Within r2SCAN+rVV10, SbOSe in C2, #5 (temperature: 600 K) is found to have a phononic part of the thermal conductivity for heat flow along the crystallographic a axis of 1.0 W/(m·K), a lattice thermal conductivity along the b axis of 1.5 W/(m·K) and a lattice thermal conductivity κ_l in the c direction of 0.62 W/(m·K).